Calculated properties

With optB86b-vdW, we obtain for Re substituting for In (3-fold site) in In3Se4 (space group R-3m) (1 in 12) a N(E) within ~0.4 eV of E_F of 0.307 states/eV per atom, a spin polarisation in the vicinity of the Fermi level of -6.60 %, a total magnetic moment per cell of 1.48 Bohr magnetons and a max. atomic spin moment m_s of 1.083 Bohr magnetons.
Calculations on aluminum substituting for germanium (site 2 of 3) in ScGe₂ (space group C2/c) (1 out of 32) with r2SCAN meta-GGA yield a N(E) within ~0.4 eV of E_F of 0.389 states/eV per atom.
Calculations on yttrium substituting for zirconium in ZrNiGa (space group P6̄2m) (1 out of 9) with DFT (PBEsol) yield a N(E) within ~0.4 eV of E_F of 0.488 states/eV per atom.
Calculations on a neutral Y-on-Ga antisite (site 3 of 3) in Y4Ga3Al (space group Pmm2) (32-atom cell) with HSE06 hybrid DFT yield a N(E) within ~0.4 eV of E_F of 0.628 states/eV per atom.